Computed values

| formula | symmetry | system | expt. | functional | remark | result |
|---|---|---|---|---|---|---|
| Ru3HgC | Pm-3m, cubic | -1% uniaxial strain along [110] | - | DFT-PBE | - | density of electronic states g(E) within roughly 0.2 eV on either side of the Fermi level 1.286 states/eV per atom; total energy per atom referenced to zero strain 1.029 meV per atom; uniaxial stress (+ tensile, − compressive) -2.510 GPa |
| CdGe4Se2Te3 | I4mm, tetragonal | - | - | DFT-PBE | doubtful | density of electronic states g(E) within roughly 0.2 eV on either side of the Fermi level 0.147 states/eV per atom |
| Nb2RhCoAl4 | R-3m | at 12 GPa | - | WC | doubtful | density of electronic states g(E) within roughly 0.2 eV on either side of the Fermi level 0.522 states/eV per atom; DOS spin polarization near E_F 12.31 % |
| LaPd2Ge2 | I4/mmm | at 6 GPa | - | DFT-PBEsol | - | density of electronic states g(E) within roughly 0.2 eV on either side of the Fermi level 0.539 states/eV per atom |
| AuAg | R-3m | - | - | DFT (LDA) | - | density of electronic states g(E) within roughly 0.2 eV on either side of the Fermi level 0.262 states/eV per atom; ⟨v_F⟩ 13.98 10⁵ m/s; Voigt–Reuss–Hill shear modulus 32.91 GPa; VRH Young's modulus 92.46 GPa; Poisson's ratio (Voigt–Reuss–Hill average) 0.405; polycrystalline longitudinal sound velocity 3.645 km s⁻¹ |
| CSi7 | Pm, monoclinic | - | - | DFT-PBE | - | density of electronic states g(E) within roughly 0.2 eV on either side of the Fermi level 0.076 states/eV per atom |
| FeCoNi | I4mm, tetragonal | - | - | revTPSS | - | density of electronic states g(E) within roughly 0.2 eV on either side of the Fermi level 1.005 states/eV per atom; ⟨v_F⟩ 2.778 10⁵ m/s; DOS spin polarization near E_F -70.02 %; maximum site-projected spin moment 2.684 Bohr magnetons |
| Y3LiAg2Mg3 | Amm2, orthorhombic | - | - | DFT-PBEsol | - | density of electronic states g(E) within roughly 0.2 eV on either side of the Fermi level 0.887 states/eV per atom |
| C15 NaPt2 | Fd-3m, cubic | - | - | DFT-PBEsol | doubtful | density of electronic states g(E) within roughly 0.2 eV on either side of the Fermi level 0.421 states/eV per atom |
| CuIn4 | I4/mmm | +3% uniaxial strain along [001], other dimensions held | - | AM05 | - | density of electronic states g(E) within roughly 0.2 eV on either side of the Fermi level 0.417 states/eV per atom |
| B3AlN2As2 | P3m1, trigonal | on the lattice of B3AlN2P2 | - | DFT-PBEsol | - | density of electronic states g(E) within roughly 0.2 eV on either side of the Fermi level 0.055 states/eV per atom |
| AgInBr4 | P3m1, trigonal | - | - | r²SCAN+D4 | - | density of electronic states g(E) within roughly 0.2 eV on either side of the Fermi level 0.876 states/eV per atom |
| fcc Ni | - | - | ordered moment = 0.6 μB (fcc, for Ni, 0 K, neutron diffraction) | AM05 | - | density of electronic states g(E) within roughly 0.2 eV on either side of the Fermi level 1.625 states/eV per atom; ⟨v_F⟩ 2.951 10⁵ m/s; DOS spin polarization near E_F -79.33 %; maximum site-projected spin moment 0.680 Bohr magnetons |
| ordered Sn0.5Ge0.5Pb3 | P-42m, tetragonal | +1.5% biaxial strain in the (001) plane | - | DFT-r2SCAN | - | density of electronic states g(E) within roughly 0.2 eV on either side of the Fermi level 0.223 states/eV per atom; total energy per atom referenced to zero strain 1.907 meV per atom; average in-plane stress (tensile positive) 0.510 GPa |
| CuGaO2 | P4mm | - | - | DFT (LDA) | - | density of electronic states g(E) within roughly 0.2 eV on either side of the Fermi level 0.345 states/eV per atom; ⟨v_F⟩ 5.349 10⁵ m/s |
| TiSi | Cmmm, orthorhombic | +2% uniaxial strain along [001] | - | revPBE | - | density of electronic states g(E) within roughly 0.2 eV on either side of the Fermi level 0.556 states/eV per atom; ⟨v_F⟩ 4.708 10⁵ m/s |
| ordered Si0.5Sn0.5 | P3m1, trigonal | - | - | DFT (LDA) | - | density of electronic states g(E) within roughly 0.2 eV on either side of the Fermi level 0.180 states/eV per atom |
| Ti4VN5 | R-3m, rhombohedral | +0.75% biaxial strain in the (11-20) plane | - | DFT-PBEsol | - | density of electronic states g(E) within roughly 0.2 eV on either side of the Fermi level 0.457 states/eV per atom; total energy per atom referenced to zero strain 1.972 meV per atom; average in-plane stress (tensile positive) 4.634 GPa |
| WTaSe3Te | P3m1, trigonal | - | - | DFT (LDA) | - | density of electronic states g(E) within roughly 0.2 eV on either side of the Fermi level 0.628 states/eV per atom |
| TiGeSi | C2/c | +2% uniaxial strain along [001] | - | vdW-DF-C09 | - | density of electronic states g(E) within roughly 0.2 eV on either side of the Fermi level 0.386 states/eV per atom |
| ordered Sn0.75Ge0.25 | C2/m, monoclinic | -0.75% uniaxial strain along [100] | - | DFT-PBE | - | density of electronic states g(E) within roughly 0.2 eV on either side of the Fermi level 0.434 states/eV per atom |
| SnPbGe2 | R3m, rhombohedral | - | - | vdW-DF2 | - | density of electronic states g(E) within roughly 0.2 eV on either side of the Fermi level 0.206 states/eV per atom; ⟨v_F⟩ 6.385 10⁵ m/s |
| YGe3 | Cmcm, orthorhombic | -3% biaxial strain in the (001) plane | - | DFT-r2SCAN | - | density of electronic states g(E) within roughly 0.2 eV on either side of the Fermi level 0.284 states/eV per atom; total energy per atom referenced to zero strain 18.71 meV per atom; average in-plane stress (tensile positive) -5.089 GPa |
| K2PbBrF6 | Fm-3m, cubic | - | - | DFT (LDA) | - | density of electronic states g(E) within roughly 0.2 eV on either side of the Fermi level 0.707 states/eV per atom |